{"formula": "V3C2As", "sg": "P63/mmc, #194", "xc": "DFT-r2SCAN", "plasma energy [eV]": 4.39, "√⟨v_F²⟩ [×10⁵ m/s]": 3.49, "ρ_0 × λ [×10⁻¹⁶ Ω m²]": 9.93, "smallest intraband plasma frequency [eV]": 4.13, "maximum plasma frequency [eV]": 4.52, "resistivity scaling figure of merit ρλ for the best axis [×10⁻¹⁶ Ω m²]": 8.91}
{"formula": "YNi2P2", "sg": "P4/nmm", "xc": "DFT-r2SCAN", "plasma energy [eV]": 3.98, "√⟨v_F²⟩ [×10⁵ m/s]": 5.32, "ρ_0 × λ [×10⁻¹⁶ Ω m²]": 17.4, "smallest intraband plasma frequency [eV]": 3.01, "maximum plasma frequency [eV]": 4.38, "resistivity scaling figure of merit ρλ for the best axis [×10⁻¹⁶ Ω m²]": 14.0}
{"formula": "Y3Ni2AuIn3", "sg": "P-62m, #189", "xc": "DFT-r2SCAN", "plasma energy [eV]": 3.68, "√⟨v_F²⟩ [×10⁵ m/s]": 4.55, "ρ_0 × λ [×10⁻¹⁶ Ω m²]": 18.2, "smallest intraband plasma frequency [eV]": 2.68, "maximum plasma frequency [eV]": 5.12, "resistivity scaling figure of merit ρλ for the best axis [×10⁻¹⁶ Ω m²]": 9.99}
{"formula": "Nb2Pd9Sb", "sg": "P4/mmm", "xc": "DFT-r2SCAN", "plasma energy [eV]": 2.55, "√⟨v_F²⟩ [×10⁵ m/s]": 2.90, "ρ_0 × λ [×10⁻¹⁶ Ω m²]": 25.4, "smallest intraband plasma frequency [eV]": 1.83, "maximum plasma frequency [eV]": 2.84, "resistivity scaling figure of merit ρλ for the best axis [×10⁻¹⁶ Ω m²]": 20.7}
{"formula": "Sr3Pa2PuP6", "sg": "C2/m", "xc": "r2SCAN+rVV10", "plasma energy [eV]": 1.48, "√⟨v_F²⟩ [×10⁵ m/s]": 1.96, "ρ_0 × λ [×10⁻¹⁶ Ω m²]": 48.8, "smallest intraband plasma frequency [eV]": 1.32, "maximum plasma frequency [eV]": 1.66, "resistivity scaling figure of merit ρλ for the best axis [×10⁻¹⁶ Ω m²]": 41.1}
{"formula": "PrIrGe", "sg": "Pnma", "xc": "DFT-r2SCAN", "plasma energy [eV]": 2.32, "√⟨v_F²⟩ [×10⁵ m/s]": 3.36, "ρ_0 × λ [×10⁻¹⁶ Ω m²]": 33.0, "smallest intraband plasma frequency [eV]": 2.04, "maximum plasma frequency [eV]": 2.63, "resistivity scaling figure of merit ρλ for the best axis [×10⁻¹⁶ Ω m²]": 27.5}
{"formula": "Ti3Co2", "sg": "P4/mmm, #123", "xc": "DFT-r2SCAN", "plasma energy [eV]": 3.41, "√⟨v_F²⟩ [×10⁵ m/s]": 2.96, "ρ_0 × λ [×10⁻¹⁶ Ω m²]": 14.0, "smallest intraband plasma frequency [eV]": 2.68, "maximum plasma frequency [eV]": 3.72, "resistivity scaling figure of merit ρλ for the best axis [×10⁻¹⁶ Ω m²]": 12.3}
{"formula": "YCo2Al5", "sg": "Immm, #71", "xc": "DFT-r2SCAN", "plasma energy [eV]": 4.23, "√⟨v_F²⟩ [×10⁵ m/s]": 4.50, "ρ_0 × λ [×10⁻¹⁶ Ω m²]": 13.2, "smallest intraband plasma frequency [eV]": 3.53, "maximum plasma frequency [eV]": 4.76, "resistivity scaling figure of merit ρλ for the best axis [×10⁻¹⁶ Ω m²]": 10.5}